Calculations on the polar Pca2₁ phase of ZrO₂ with 6.25 cat.% Sr and 12.5 cat.% Ta (mechanically free, single Zr₂₆Ta₄Sr₂O₆₄ SQS, monodomain, long axis as 1, polarization as 3, sign of P taken from the fluorite reference) with r²SCAN (remark: not checked against measurements) yield an e33 piezoelectric coefficient of -1.47 C m⁻², an e31 piezoelectric coefficient of -2.84 C m⁻², an e32 piezoelectric coefficient of -2.32 C m⁻², an e15 piezoelectric coefficient of -0.28 C m⁻² and an e24 piezoelectric coefficient of 0.95 C m⁻².